PtIr2Rh8 (C2/m, monoclinic) | DFT-r2SCAN | calculated energy gap including spin-orbit interaction 0.00 eV
HfSrP2 (R-3m, rhombohedral) | DFT-HSE06 | calculated energy gap including spin-orbit interaction 0.00 eV
Sn4Sr3BaO12 (Pm, monoclinic) | DFT-HSE06 | calculated energy gap including spin-orbit interaction 3.29 eV
Sn2Ag7Mg2Sb (Cmmm, orthorhombic) | DFT-HSE06 | calculated energy gap including spin-orbit interaction 0.00 eV
MgBi2O5 (Cmcm, orthorhombic) | DFT-HSE06 | calculated energy gap including spin-orbit interaction 0.00 eV
SnY2LaN (P4/mmm, tetragonal) | DFT-r2SCAN | calculated energy gap including spin-orbit interaction 0.00 eV
BiAuMg3 (P21/m, monoclinic) | DFT-r2SCAN | calculated energy gap including spin-orbit interaction 0.00 eV
HgAu2Rb8O (P-1, triclinic) | DFT-r2SCAN | calculated energy gap including spin-orbit interaction 0.00 eV
La4Cu4O4SeS3 (P4mm) | DFT-HSE06 | calculated energy gap including spin-orbit interaction 2.84 eV
SnCdLaH (P4/nmm, tetragonal) | DFT-HSE06 | calculated energy gap including spin-orbit interaction 0.00 eV
AuAg6Pd2 (P42/mnm, tetragonal) | DFT-r2SCAN | calculated energy gap including spin-orbit interaction 0.00 eV
ScLa3Te4 (Cmmm, orthorhombic) | r2SCAN+rVV10 | calculated energy gap including spin-orbit interaction 0.00 eV
BiSr2Te (Cmcm, orthorhombic) | r2SCAN+rVV10 | calculated energy gap including spin-orbit interaction 0.00 eV
Sn2GaInBa3 (Imm2, orthorhombic) | DFT-r2SCAN | calculated energy gap including spin-orbit interaction 0.00 eV
NiSiTe (Pca21) | DFT-r2SCAN | calculated energy gap including spin-orbit interaction 0.00 eV
Ru4Ga3Sn (P4/mmm) | DFT-r2SCAN | calculated energy gap including spin-orbit interaction 0.00 eV